Calculated properties

- Ba₄YBi₂SbO₁₂ in P4/mmm: the Bethe-Salpeter equation (on r2SCAN's bands) BSE-calculated electron–hole binding energy of the lowest-lying spin-singlet exciton 0.127 eV
- Ba₂PdTiO₅ in P4/mmm: the Bethe-Salpeter equation (on r2SCAN's bands) BSE-calculated electron–hole binding energy of the lowest-lying spin-singlet exciton 0.610 eV, energy of the first non-dark singlet exciton relative to the lowest singlet 512 meV, singlet–triplet energy gap ΔE_ST 375.8 meV
- TeSeO₄ in Pbam: the Bethe-Salpeter equation (on r2SCAN's bands) BSE-calculated electron–hole binding energy of the lowest-lying spin-singlet exciton 0.501 eV, energy offset ΔE of the lowest optically bright exciton from the lowest singlet state 0.000 meV, energy of the first non-dark singlet exciton relative to the lowest singlet 0.000 meV, total oscillator strength density of the lowest-lying bright exciton 1.42 per nm³, polarization-maximized oscillator strength of the lowest bright excitonic transition 4.3 per nm³, singlet–triplet energy gap ΔE_ST 395.2 meV
- Ba₆Y₂CoTa₃O₁₈ in R3̄: the Bethe-Salpeter equation (on r2SCAN's bands) BSE-calculated electron–hole binding energy of the lowest-lying spin-singlet exciton 2.490 eV, energy offset ΔE of the lowest optically bright exciton from the lowest singlet state 2441 meV, energy of the first non-dark singlet exciton relative to the lowest singlet 2006 meV, total oscillator strength density of the lowest-lying bright exciton 0.19 per nm³, polarization-maximized oscillator strength of the lowest bright excitonic transition 0.6 per nm³, singlet–triplet energy gap ΔE_ST 672.0 meV
- ScAlRhTa₃O₆F₁₂ in P1̄: the Bethe-Salpeter equation (on r2SCAN's bands) BSE-calculated electron–hole binding energy of the lowest-lying spin-singlet exciton 3.077 eV, singlet–triplet energy gap ΔE_ST 616.0 meV, energy of the first non-dark singlet exciton relative to the lowest singlet 3077 meV
- Sr₃NiO₄ in Cmcm: the Bethe-Salpeter equation (on r2SCAN's bands) BSE-calculated electron–hole binding energy of the lowest-lying spin-singlet exciton 1.921 eV, energy offset ΔE of the lowest optically bright exciton from the lowest singlet state 1453 meV, energy of the first non-dark singlet exciton relative to the lowest singlet 1447 meV, total oscillator strength density of the lowest-lying bright exciton 0.27 per nm³, polarization-maximized oscillator strength of the lowest bright excitonic transition 0.8 per nm³, singlet–triplet energy gap ΔE_ST 654.7 meV
- SrCu₂O₄ in Fmmm: the Bethe-Salpeter equation (on r2SCAN's bands) BSE-calculated electron–hole binding energy of the lowest-lying spin-singlet exciton 1.353 eV, energy offset ΔE of the lowest optically bright exciton from the lowest singlet state 924 meV, energy of the first non-dark singlet exciton relative to the lowest singlet 924 meV, total oscillator strength density of the lowest-lying bright exciton 0.42 per nm³, polarization-maximized oscillator strength of the lowest bright excitonic transition 1.2 per nm³, singlet–triplet energy gap ΔE_ST 588.5 meV
- Na₂Pt in Pn3̄m: the Bethe-Salpeter equation (on r2SCAN's bands) BSE-calculated electron–hole binding energy of the lowest-lying spin-singlet exciton 0.473 eV, singlet–triplet energy gap ΔE_ST 287.2 meV, polarization-maximized oscillator strength of the lowest bright excitonic transition 0.4 per nm³, total oscillator strength density of the lowest-lying bright exciton 0.39 per nm³, energy of the first non-dark singlet exciton relative to the lowest singlet 35 meV, energy offset ΔE of the lowest optically bright exciton from the lowest singlet state 35 meV
- Mg₆NbO₈ in Cmme, gap: G0W0: the Bethe-Salpeter equation (on r2SCAN's bands) BSE-calculated electron–hole binding energy of the lowest-lying spin-singlet exciton 1.550 eV, energy of the first non-dark singlet exciton relative to the lowest singlet 1550 meV, singlet–triplet energy gap ΔE_ST 446.9 meV
- NdOF in Pnma: the Bethe-Salpeter equation (on r2SCAN's bands) BSE-calculated electron–hole binding energy of the lowest-lying spin-singlet exciton 0.717 eV, energy offset ΔE of the lowest optically bright exciton from the lowest singlet state 133 meV, energy of the first non-dark singlet exciton relative to the lowest singlet 104 meV, total oscillator strength density of the lowest-lying bright exciton 1.50 per nm³, polarization-maximized oscillator strength of the lowest bright excitonic transition 4.5 per nm³, singlet–triplet energy gap ΔE_ST 42.7 meV
- As2Cl5 in P-1: the Bethe-Salpeter equation (on r2SCAN's bands) BSE-calculated electron–hole binding energy of the lowest-lying spin-singlet exciton 1.742 eV, energy of the first non-dark singlet exciton relative to the lowest singlet 451 meV, singlet–triplet energy gap ΔE_ST 1407.3 meV
- As₂Se₂O₇ in Imm2: the Bethe-Salpeter equation (on r2SCAN's bands) BSE-calculated electron–hole binding energy of the lowest-lying spin-singlet exciton 1.144 eV, energy offset ΔE of the lowest optically bright exciton from the lowest singlet state 0.000 meV, energy of the first non-dark singlet exciton relative to the lowest singlet 0.000 meV, total oscillator strength density of the lowest-lying bright exciton 2.75 per nm³, polarization-maximized oscillator strength of the lowest bright excitonic transition 8.2 per nm³, singlet–triplet energy gap ΔE_ST 784.2 meV